DFT results

At the DFT (LDA) level, K2O6BrCl (space group R3m) (remark: doubtful: it includes the strain energy of another functional's geometry) shows a ΔH_mix relative to KO3Br (R3m) and KO3Cl (R3m) of 9.624 meV per atom.